Calculated properties

According to PBEsol, B1 C2 Ta6 Zr3 (space group C2/m) has a K$_{0}$ of 180 GPa.
According to PBEsol, Cu1 Hf1 Zn1 (space group Immm) has a K$_{0}$ of 129 GPa.
According to PBEsol, Bi1 Br6 Li2 Rb1 (space group R-3) has a K$_{0}$ of 12 GPa.
According to PBEsol, As1 In1 Li1 (space group P-3m1) has a K$_{0}$ of 44 GPa.
At the HSE12 level, AuAlSiSe4 (space group I-4) shows a K$_{0}$ of 41 GPa.
According to PBEsol, Cd1 Cu2 S1 Te3 Ti1 (space group Cm) has a K$_{0}$ of 60 GPa.
According to PET-OMat-S (machine-learned potential), BaPt2P4 (space group Immm) has a K$_{0}$ of 97 GPa.
At the vdW-DF2 level, Al3 Cu1 Ir1 Ni1 (space group P4mm) shows a K$_{0}$ of 138 GPa.
According to PBEsol, LiIn2PS2 (space group I-4m2) has a K$_{0}$ of 46 GPa.
According to HSE06, Co2 Ge2 Ni1 (space group P3m1) has a K$_{0}$ of 191 GPa.
At the SevenNet-0 (machine-learned potential) level, Ag5 Au3 V2 (space group Amm2) (remark: doubtful: it relaxed to a cell whose proportions differ from the given one's by over 8%) shows a K$_{0}$ of 117 GPa.
At the PBEsol level, ordered MgS$_{0.2}$Te$_{0.8}$ (space group I-4) shows a K$_{0}$ of 40 GPa.